compound; symmetry; functional; shear modulus [GPa]; Young's modulus [GPa]
MnFe14Rh; Cmmm; r2SCAN; 75; 197
K2TlGdI6; P21/c; r2SCAN; 4; 12
CrIn31Sn16Se16; P2; r2SCAN+rVV10; 17; 44
ZnMnO3; R3c; r2SCAN; 111; 286
B2 PdCu; -; r2SCAN; 50; 137
Al4Sb3N; P-43m; r2SCAN; 23; 63
CdAl4As4Se; R3m; r2SCAN; 37; 94
CdCl2-type NiCl2; R-3m; r2SCAN+rVV10; 18; 46
La4Co3FeO12; P-1; r2SCAN+U; 78; 202
V2Pt3; I4/mmm; PBEsol; 132; 341
Lu3Pd2Ga9; Immm; PBEsol; 54; 137
BaIr3Ga2; P6/mmm; r2SCAN; 77; 197
MnAl7Ti8N16; P-1; r2SCAN; 190; 461
Gd2Te4O11; C2/c; r2SCAN; 39; 96
Zn2SnGeP4; I-4; r2SCAN; 49; 121
AgTe5; Cmcm; r2SCAN+D4; 12; 34
Li3ScBr6; C2; r2SCAN+rVV10; 14; 34
Ba3MgO; Pm-3m; r2SCAN; 14; 35
Cs2SeS; P31m; r2SCAN; 5.3; 14.2
CaHg3; P63/mmc; r2SCAN+rVV10; 13; 37
TlFeMo2O8; Pnma; r2SCAN+U+rVV10; 28; 61
K3SbTe3; P2_13; r2SCAN+rVV10; 8; 19
ScAl7N8; Cm; r2SCAN+rVV10; 108; 275
CdPo; F-43m; r2SCAN; 11; 31
Cs2WO4; Pnma; r2SCAN; 6; 17
PdGa2; Fm-3m; r2SCAN; 18; 52
Cu2HgO4; P-1; r2SCAN; 21; 55
Ba2CuSn3; Fmmm; r2SCAN; 29; 70
Sr3Sc2O6; R-3c; r2SCAN+rVV10; 66; 166
KIO4; I41/a; r2SCAN; 14; 36
ThAsTe; P4/nmm; r2SCAN+rVV10; 39; 101
ScTiGe4; Amm2; r2SCAN+rVV10; 74; 178